At the HSE06-D3(BJ)//r²SCAN+rVV10 level, the reaction CH3* → CH3(g) (desorption of a radical) at a surface Al atom on otherwise bare AlSb(110) (an adjacent Sb free of adsorbates, cell area 1.61 nm²) (remark: not checked against measurements) shows a desorption energy (E$_{des}$) of 1.87 eV. According to PBEsol ΔSCF on r²SCAN+rVV10 geometries, a surface O atom (bonded to 2 Ti, and to C of the adsorbate; 0.2 Å above the adsorbate-free surface's top heavy atom) beside intact adsorbed hexafluoroacetylacetone (enol) on clean (101)-oriented anatase-type TiO$_2$ surface (adsorption density 0.86 nm⁻²) (remark: its lab check passed, but had no case like this; at best metastable, as a reacted form is lower) has a binding energy E$_b$ of the oxygen 1s level with respect to the vacuum level of the surface without adsorbates (calibrated to one measured line) of 536.98 eV and an O 1s binding energy shift relative to the substrate peak of 1.31 eV.